crystal; symmetry; case; method; remark; direct multiphonon capture cross-section at 300 K (electron capture at charge 0) [cm²]
monoclinic hafnium oxide; P21/c; C_i, spin-polarized, total moment 0 μB at charge state 0 and 1 μB at charge state -1, not the lowest-energy structure but a metastable one at charge state 0; DD-r²SCAN + one-dimensional multiphonon theory with HSE06 coupling; "a lower electronic state was found; one charge is never the lowest (negative U); depends on where the coupling is taken; such values missed their lab check badly, and real capture can be far faster"; 1.1e-16